Q: What does r2SCAN give for a (110)-oriented surface of orthorhombic TaNb2B4 (tantalum niobium boride) (Immm, #71)?
A: The surface formation energy is 2.90 J/m².